Task: estimate the r²SCAN on HSE06 geometries result for C on O's site next to interstitial Na in α-quartz SiO2 (P3221) (charge 0, spin 1/2, about C1 symmetry, nucleus: Na with 4 O at 2.07 to 2.34 Å, part of the defect, 4.84 Å from the atom with the most spin).
Answer: quadrupole coupling eQVzz/h of ²³Na -6.95 MHz and net spin on the atom (in its Voronoi cell) 0.000 electrons

Task: estimate the r²SCAN on HSE06 geometries result for Na on Zn's site next to Na on Zn's site in wurtzite ZnO (P63mc) (charge -1, spin 1/2, about Cs symmetry, nucleus: Na with 4 O at 2.14 to 2.27 Å, part of the defect, 2.27 Å from the atom with the most spin).
Answer: quadrupole coupling eQVzz/h of ²³Na 3.31 MHz and net spin on the atom (in its Voronoi cell) 0.000 electrons